compound, space group, system, method, remark, "equilibrium E_a for Nb-vacancy-assisted diffusion from the ground-state site, Nb-rich [eV]", "activation energy for Nb-vacancy-mediated diffusion at equilibrium under N-rich conditions, referenced to the most stable site [eV]"
diniobium nitride, "P-31m, trigonal", "solute Cd atoms, rich limits from the elemental reference phases or the onset of spontaneous vacancy formation, neglecting secondary compound phases", r²SCAN, this method missed its lab check, 5.99, 4.41